## Cs₄TeSeS₄ (Cm, monoclinic)
r2SCAN+D3(BJ) results
remark: doubtful: it includes the strain energy of another functional's geometry
ΔE$_f$: -1.1 eV per atom